With PBEsol, we obtain for a neutral vacant C site (VC) (next to 3 Ta and 3 Zr) in ZrTa$_2$C$_3$ in P$\bar{3}$m1 (24-atom host supercell, chemical potentials taken from the elemental phases) a defect formation energy of 1.06 eV.
Calculations on neutral N at an interstitial site ($\mathrm{N_{i}}$) in CsCl-type PdAl (supercell of 32 atoms, under aluminum-rich conditions) with PBE (remark: doubtful) yield a defect formation energy of 1.60 eV.
With PBEsol, we obtain for neutral antisite Mo on the W sublattice (MoW) (site 3 of 3) in ordered W$_{0.75}$Mo$_{0.25}$O$_3$ in P4mm (32-atom host supercell, chemical potentials taken from the elemental phases) (remark: doubtful) a defect formation energy of 0.95 eV.
With PET-OMat-S (machine-learned potential), we obtain for a neutral In interstitial in In6P3As2Sb in P1 (24-atom cell, from the pure elements) a defect formation energy of 2.18 eV.